Computed values

Compound & Space group & Functional & Theoretical free-ion effective moment per f ion at room temperature [μ_B] \\
\hline
YbGa2 & P63/mmc & the free ion's multiplets & 0.00 \\
Eu2HfO4Cl2 & I4/mmm & the free ion's multiplets & 3.1 \\
EuTiTaO6 & P312 & the free ion's multiplets & 3.1 \\
TmPt4Hg & F-43m & the free ion's multiplets & 7.6 \\
SrSmAl8 & P4/mmm & the free ion's multiplets & 1.6 \\
Gd2Ir3Ga & R-3m & the free ion's multiplets & 7.9 \\
Ba2PrTaO6 & C2/m & the free ion's multiplets & 3.6 \\
U2PN2 & P-3m1 & the free ion's multiplets & 3.7 \\